{"formula": "uncovered (111) face of copper", "case": "surface Cu atom (bonded to 9 Cu, and to Fe of the adsorbate; 0.1 Å above the adsorbate-free surface's top heavy atom) beside reacted Fe(CO)5 (split into C4FeO4 (on Cu) and CO (on Cu)), coverage 1.14 × 10¹⁴ cm⁻²", "xc": "PBEsol ΔSCF on r²SCAN+rVV10 geometries", "remark": "its lab check passed, but had no case like this; other products may be lower", "Cu 2p3/2 core-electron binding energy (CEBE) from EF on a scale anchored to one measured line [eV]": 932.59, "copper 2p3/2 core-electron binding energy shift (ΔCEBE) from the same level in the substrate [eV]": -0.22}